Simulation summary

We ran r2SCAN meta-GGA on the SrP₂ (111̄) surface (P2₁/c) (top layer P, then P, Sr and P, from the bulk band edges) and found that its electron affinity (EA) is 2.76 eV.
When the Zn₃Mn₃O₈ (001) surface (C2/m) (top layer Mn, then Zn, from the bulk band edges) is calculated with HSE06 hybrid DFT, the electron affinity (EA) is 1.32 eV.
When the Cu₂CdSnTe₃Se (010) surface (Cm) (top layer Cu, then 2 Te, from the bulk band edges) is calculated with HSE06 hybrid DFT, the electron affinity (EA) is 5.03 eV.
We ran HSE06 hybrid DFT on the Sm(SeO₃)Cl (101) surface (Pnma) (top layer O, then Se, from the bulk band edges) (remark: 4f levels left out) and found that its electron affinity (EA) is 2.44 eV.
When the BaCaGa₄O₈ (110) surface (Imm2) (top layer O, then GaO, from the bulk band edges) is calculated with r2SCAN meta-GGA, the electron affinity (EA) is 3.45 eV.
We ran r2SCAN meta-GGA on the Gd₃GaO₆ (110) surface (Cmc2₁) (top layer O, then Gd, O and Ga, from the bulk band edges) and found that its electron affinity (EA) is 1.28 eV.
When the AgRh(SO₄)₂ (101) surface (C2/m) (top layer O, then 3 O, from the bulk band edges) is calculated with r2SCAN meta-GGA, the electron affinity (EA) is 5.55 eV.
When the (100) surface of Ca3MnFe2O8 (P21) (ending in half a plane of O over O, from the bulk band edges) is calculated with r2SCAN+U, the electron affinity (EA) is 4.08 eV.
We ran HSE06 hybrid DFT on the Sr₅Bi₂O₂ (001) surface (P4/mmm) (top layer half a plane of Bi, then 2 Sr, from the bulk band edges) and found that its electron affinity (EA) is 4.33 eV.
When the CdI2-type CoBr₂ (101̄0) surface (top layer Br, then Co, from the bulk band edges) is calculated with HSE06 hybrid DFT, the electron affinity (EA) is 4.26 eV.
When the Ag₂Zr(SeO₃)₂F₂ (131) surface (Cmce) (top layer F, then SeO₂, from the bulk band edges) is calculated with HSE06 hybrid DFT, the electron affinity (EA) is 3.32 eV.
We ran HSE06 hybrid DFT on the Cu₂BeSiTe₄ (001) surface (I4̄2m) (top layer half a plane of Cu, then 2 Te, from the bulk band edges) and found that its electron affinity (EA) is 3.74 eV.